Calculated properties

Compound	Symmetry	Case	Method	Remark	Result
Ag2 Ce1 Se4 Y1	#12	(100)-oriented surface, t<sub>film</sub> = 12.3 Å	DFT-PBEsol	-	specific surface energy 0.21 J m⁻²
rock-salt zinc oxide	-	(001)-oriented surface, t<sub>film</sub> = 4.3 Å	DFT-PBEsol	-	mean distance to the closest neighbouring atom 2.113 Å; geometric slab thickness excluding atomic radii 2.193 Å; minimum interatomic distance 2.113 Å
Ga1 Ge1 V6	#200	-	DFT-PBEsol	doubtful	near-Fermi-level density of states (DOS, window half-width ≈ 0.4 eV) 1.312 states/eV per atom; spin polarization near the Fermi level -7.75 %
lithium indium oxide	#141	Mn-on-Li substitution (Mn<sub>Li</sub>), 1 out of 8	DFT-PBEsol	-	substitution energy 2.85 eV
Cd1 Mg1 O6 Sn2	#146	-	DFT-PBEsol	-	C<sub>13</sub> 84.44 GPa; C<sub>33</sub> 186.6 GPa; C<sub>44</sub> 48.89 GPa; Hill-averaged Poisson ratio 0.315
Cd1 Mg1 O4 Zn2	#38	-	RPBE+D3	doubtful: it includes the strain energy of another functional's geometry	energy relative to the composition-weighted average of CdZn<sub>3</sub>O<sub>4</sub> and CdMg<sub>3</sub>O<sub>4</sub> in their Amm2 forms -2.921 meV/atom
sodium bismuth sulfide	#43	(010)-oriented surface, t<sub>film</sub> = 8.8 Å	HSE06@PBE	-	valence band maximum below the vacuum level 5.37 eV
Al5 In2 P7	#8	neutral vacancy on the In sublattice (V<sub>In</sub>) (site 1 of 2), 42-atom supercell, elemental reference states	SevenNet-0 (machine-learned potential)	-	ΔE<sub>f</sub> 2.25 eV